First-principles data

amorphous HfO$_{2}$ surface bearing 6.7 OH groups per nm², reaction O-[C3H9Si]* + Y(MeCp)3 → O-Y(MeCp)2* + [C3H9Si]MeCp (Y(MeCp)3 = tris(methylcyclopentadienyl)yttrium) at a full inhibitor layer of (dimethylamino)trimethylsilane (bound by SiMe3(NMe2) + H* → SiC3H9* + C2H7N; 2.5 per nm²), 1.19 nm² cell, gas at 10 Pa / transition-state theory on r2SCAN+rVV10 (remark: not checked against measurements; from a constrained structure, not a true saddle; one patch of a glass that a learned potential made; the final products' energy is unknown; with estimated vibrations) / log10 of the site-normalised net rate (s⁻¹) at 150 °C, parallel reactions not considered: -38.8 / log10 of the site-normalised net rate (s⁻¹) at 250 °C, parallel reactions not considered: -32.0 / log10 of the site-normalised net rate (s⁻¹) at 350 °C, parallel reactions not considered: -27.4